First-principles data

At the PBEsol ΔSCF on r2SCAN+rVV10 geometries level, a surface Mo atom (bonded to 10 Mo, and to Si of the adsorbate; 0.1 Å above the adsorbate-free surface's top heavy atom) beside reacted SiI4 (split into Si (on Mo) and 4 × I (on Mo)) on pristine Mo(110) (coverage 0.89 × 10¹⁴ cm⁻²) (remark: its lab check passed, but had no case like this; other products may be lower) shows a core-level Mo 3d5/2 binding energy (from the Fermi level, calibrated to one measured line) of 227.77 eV and a core-level Mo 3d5/2 binding-energy shift (relative to the substrate's own line) of -0.12 eV.